With rev-vdW-DF2, we obtain for a 6-atom Fe nanocluster on the (101) face of α-cristobalite SiO2 carrying 2.4 Me3SiO groups/nm² and 2.4 OH groups/nm² (best structure from the search, no reaction with the substrate) (remark: the same calculation in r2SCAN+rVV10 missed its lab check; may include a change of the surface itself; an atom lies within the surface; rests on an intact structure that is metastable against reacting with the surface) an energy per atom relative to the bulk metal of 2.26 eV, a binding energy per atom against free atoms (positive if bound) of 2.77 eV, an energy to split into adsorbed clusters of 4 and 2 atoms of 3.27 eV and an energy to split into adsorbed clusters of 3 and 3 atoms of 4.09 eV.
Calculations on Ti_4 supported on CH3-passivated Si(111), every top-layer Si atom capped by a single CH3 (best structure from the search, no reaction with the substrate) with r2SCAN+rVV10 (remark: this method missed its lab check; a much lower form may have been missed; rests on an intact structure that is metastable against reacting with the surface; the flat form may be barely stable, or a saddle) yield an energy per atom relative to the bulk metal of 2.85 eV and a binding energy per atom against free atoms (positive if bound) of 2.03 eV.
With PBEsol, we obtain for 2-atom Fe cluster on a free-standing MoS2 monolayer with 1/16 of the top-layer S atoms removed (best structure from the search, no reaction with the substrate) (remark: the same calculation in r2SCAN+rVV10 missed its lab check; a cluster changed between flat and heaped in this method; its magnetic state differs between methods) an energy per atom relative to the bulk metal of 1.62 eV and a binding energy per atom against free atoms (positive if bound) of 4.04 eV.
Calculations on 6-atom Pd nucleus on an Al(111) substrate (best structure from the search, no reaction with the substrate) with RPBE (remark: the same calculation in r2SCAN+rVV10 missed its lab check; a larger cell may hold a lower, longer shape; rests on an intact structure that is metastable against reacting with the surface; this method wrongly makes the bulk metal magnetic) yield an energy per atom relative to the bulk metal of -0.71 eV.
With PBEsol, we obtain for a 4-atom Pt cluster on β-Si3N4(10-10) with 4.5 NH2 and 4.5 NH per nm² (lowest form found, unreacted with the surface) (remark: the same calculation in r2SCAN+rVV10 missed its lab check; rests on an intact structure that is metastable against reacting with the surface) an energy per atom relative to the bulk metal of 1.96 eV and an energy to split into adsorbed clusters of 2 and 2 atoms of 3.49 eV.
With r2SCAN+rVV10, we obtain for a 5-atom Nb cluster on the bare GaN(10-10) surface (best structure from the search, no reaction with the substrate) (remark: this method missed its lab check; a larger cell may hold a lower, longer shape) an energy per atom relative to the bulk metal of 1.45 eV and a binding energy per atom against free atoms (positive if bound) of 5.31 eV.
Calculations on Nb_2 cluster on bare TaN(100) with a distorted cubic structure of the substrate (best structure from the search, no reaction with the substrate) with r2SCAN+rVV10 (remark: this method missed its lab check; the program warned about an electronic state; the slab's magnetism may be an artefact; a soft, vacancy-free slab, unlike the real crystal) yield an energy per atom relative to the bulk metal of 1.76 eV and a binding energy per atom against free atoms (positive if bound) of 5.00 eV.
With r2SCAN+rVV10, we obtain for 5-atom Pd nucleus on a Rh(111) substrate (best structure from the search, no reaction with the substrate) (remark: this method missed its lab check; the program warned about an electronic state; the slab's magnetism may be an artefact; this method wrongly makes the bulk metal magnetic) an energy per atom relative to the bulk metal of 0.33 eV.